DFT results

DFT-r2SCAN run on underdense amorphous InGaZnO4 of density 4.75 g/cm³, Zn atom (bonded to 4 O; 2.87 Å from the defect) at an O vacancy holding one H (charge +1; as H on metal; the missing O was bonded to 2 In and 1 Zn; nearest metals In at 2.1 Å, Zn at 2.5 Å, In at 2.6 Å, Zn at 2.9 Å and Zn at 3.7 Å) (remark: not checked against measurements; a learned potential made the glass; without the cell's charged background, about 0.2 eV higher per unit of positive charge; with the core hole its sign may differ) finished: initial-state ΔBE(Zn 1s) vs. the Zn mean in the defect-free film = 0.80 eV, initial-state chemical shift of the Zn 1s XPS binding energy from the same atom's defect-free value = 0.15 eV